| Crystal | Space group | System | Theory | Remark | Result |
|---|---|---|---|---|---|
| CaMnF₆ | P312 | Sr_Ca defect, 1/6 substitution | r2SCAN meta-GGA | - | net spin moment of the cell 18 μB; largest spin moment on one atom 2.564 μB |
| TiSnS4 | P-3m1 | Al substituting for Ti, 12.5% Al | DFT-LDA | doubtful | net spin moment of the cell 0.052 μB; largest spin moment on one atom 0.004 μB |
| ScIn6AlN8 | C2/m | neutral In vacancy (site 2 of 3), 32-atom cell | r2SCAN+rVV10 | - | net spin moment of the cell 3 μB; largest spin moment on one atom 0.432 μB |
| Sr2Bi2O5 | Pnma | Cd substituting for Bi (site 2 of 2), 1 in 8 | DFT (PBEsol) | doubtful: the moment doesn't fit the electron count, so bands are partly filled on this k-mesh | net spin moment of the cell 0.889 μB; largest spin moment on one atom 0.289 μB |
| Mg₃BN₃ | P4/mmm | Li_Mg defect (4-fold site), 1/24 substitution | optB86b-vdW | doubtful | net spin moment of the cell 0.110 μB; largest spin moment on one atom 0.012 μB |
| WMoSe₃Te | P6̄m2 | As_Se defect (site 2 of 3), 1/18 substitution | DFT-LDA | doubtful | net spin moment of the cell 0.000 μB; largest spin moment on one atom 0.000 μB |
| ScGaAlN3 | P63mc | O substituting for N (next to 3 Al and 1 Sc), 1 in 18 | DFT (PBEsol) | doubtful: the moment doesn't fit the electron count, so bands are partly filled on this k-mesh | net spin moment of the cell 0.873 μB; largest spin moment on one atom 0.086 μB |
| Ac₂MnO₂Se₂ | P1̄ | neutral Oᵢ defect, 28 atoms per supercell | r2SCAN meta-GGA | - | net spin moment of the cell 0.000 μB; largest spin moment on one atom 4.127 μB |
| AgSeF₅ | Cc | neutral Se_Ag defect, 28 atoms per supercell | r2SCAN meta-GGA | - | net spin moment of the cell 3 μB; largest spin moment on one atom 1.718 μB |
| Co₃Se₄O₁₀Cl₂ | C2/m | Li_Co defect (site 1 of 2), 1/6 substitution | r2SCAN+rVV10 | - | net spin moment of the cell 16 μB; largest spin moment on one atom 2.742 μB |
| K₂PbO₃ | Cmc2₁ | N_O defect (next to 2 Pb), 1/18 substitution | r2SCAN meta-GGA | - | net spin moment of the cell 1 μB; largest spin moment on one atom 0.854 μB |
| Mg₂TiO₄ | Pbam | neutral Mg_Ti defect, 28 atoms per supercell | r2SCAN+D3(BJ) | - | net spin moment of the cell 1.924 μB; largest spin moment on one atom 0.256 μB |
| spinel ZnGa₂O₄ | - | Rh_Zn defect, 1/4 substitution | DFT (PBEsol) | - | net spin moment of the cell 3 μB; largest spin moment on one atom 1.865 μB |
| AuCoO₂ | P6₃/mmc | neutral Co_Au defect, 32 atoms per supercell | r2SCAN meta-GGA | - | net spin moment of the cell 2 μB |
| LiScNiSi | F4̄3m | neutral Li_Si defect, 32 atoms per supercell | DFT (PBEsol) | - | net spin moment of the cell 1.07 μB; largest spin moment on one atom 0.080 μB |
| α-TeO₂ | P4₁2₁2 | Br_O defect, 1/16 substitution | optPBE-vdW | - | net spin moment of the cell 1 μB; largest spin moment on one atom 0.372 μB |
| X1-Lu₂SiO₅ | - | Li_Si defect, 1/4 substitution | r2SCAN meta-GGA | - | net spin moment of the cell 3 μB; largest spin moment on one atom 0.716 μB |
| Mg₂SeTe | Cm | Cu_Mg defect (site 4 of 4), 1/16 substitution | r2SCAN meta-GGA | - | net spin moment of the cell 1 μB; largest spin moment on one atom 0.362 μB |
| Rb₂CdNiF₆ | Fm3̄m | neutral Cuᵢ defect, 30 atoms per supercell | PBEsol+U | not the ground state | net spin moment of the cell 5.001 μB; largest spin moment on one atom 1.759 μB |
| CsRbTe | P4/nmm | neutral V_Rb defect, 24 atoms per supercell | HSE06 hybrid DFT | - | net spin moment of the cell 1 μB; largest spin moment on one atom 0.187 μB |
| GdBi₂O₄Cl | P4/mmm | S_O defect, 1/16 substitution | TM | - | net spin moment of the cell 28 μB; largest spin moment on one atom 6.746 μB |
| Ba₄Nb₂O₉ | P6₃/m | Cs_Ba defect (site 3 of 3), 1/8 substitution | DFT-LDA | - | net spin moment of the cell 1 μB; largest spin moment on one atom 0.228 μB |
| SrLaAgSSe₂ | Cmcm | As_Se defect, 1/12 substitution | r2SCAN+rVV10 | doubtful | net spin moment of the cell 0.333 μB; largest spin moment on one atom 0.121 μB |
| Cs₂MnF₅ | P4/mmm | Cd_Mn defect, 1/4 substitution | PBEsol+SOC | not the ground state | net spin moment of the cell 11 μB; largest spin moment on one atom 3.457 μB; largest orbital moment on one atom, in size 0.029 μB |